{"formula": "zinc blende SiGe", "case": "Cu on the Si site, an ordered alloy, charge 0, spin 1/2, about Cs symmetry, nucleus: Ge with 1 Cu at 2.39 Å and 3 Si at 2.39 to 2.40 Å, with the most spin", "xc": "DD-PBE0 on HSE06 geometries", "remark": "not the lowest state that a search found; not HSE06's ground state; probably depends on the cell's size; a mean over unlike nuclei or directions; sensitive to the k-mesh; rough, as it's sensitive to the k-mesh; the isotropic part lacks core polarization", "a_iso(⁷³Ge) [MHz]": -50.3, "⁷³Ge anisotropic hf coupling A_aniso (A∥ = A_iso + 2A_aniso) [MHz]": -10.2}
{"formula": "Ge", "case": "vacancy-F pair (V_Ge–Fᵢ), at the measured lattice, charge -2, spin 1/2, about C1 symmetry, nucleus: Ge with 4 Ge at 2.46 to 2.54 Å, 5.61 Å from the atom with the most spin", "xc": "PBEsol on HSE06 geometries", "remark": "probably depends on the cell's size; sensitive to the k-mesh; the isotropic part lacks core polarization", "a_iso(⁷³Ge) [MHz]": -21.8, "⁷³Ge anisotropic hf coupling A_aniso (A∥ = A_iso + 2A_aniso) [MHz]": -2.47}
{"formula": "tetragonal GeO₂", "case": "Ge vacancy, charge 0, spin 1, about Cs symmetry, nucleus: Ge with 6 O at 1.73 to 2.17 Å, 2.96 Å from the atom with the most spin", "xc": "HSE06", "remark": "a lower, rearranged state exists; the state is in doubt; the ground state is unsure; the isotropic part lacks core polarization", "a_iso(⁷³Ge) [MHz]": 5.99, "⁷³Ge anisotropic hf coupling A_aniso (A∥ = A_iso + 2A_aniso) [MHz]": -0.40}